{"compound": "Pb2AsI", "space_group": "R-3m", "method": "GGA-PBEsol", "remark": "without LO-TO splitting", "highest phonon wavenumber at q = 0 (without LO–TO splitting) [1/cm]": 134}